Simulation summary

Compound & Symmetry & Method & Result \\
\hline
SrNiN & P4/mmm & r2SCAN meta-GGA & mean Bader basin volume (Sr) 18.0 Å³; mean Bader basin volume (Ni) 19.2 Å³; mean Bader basin volume (N) 14.2 Å³ \\
Mn$_2$CoPt$_9$ & No. 123 & r2SCAN meta-GGA & mean Bader basin volume (Mn) 9.5 Å³; mean Bader basin volume (Co) 9.8 Å³; mean Bader basin volume (Pt) 16.5 Å³ \\
SrCa$_2$Al$_2$ & No. 12 & r2SCAN meta-GGA & mean Bader basin volume (Sr) 25.7 Å³; mean Bader basin volume (Ca) 25.5 Å³; mean Bader basin volume (Al) 47.6 Å³ \\
LiPu2N3 & Immm & r2SCAN meta-GGA & mean Bader basin volume (Li) 3.8 Å³; mean Bader basin volume (Pu) 17.1 Å³; mean Bader basin volume (N) 15.7 Å³ \\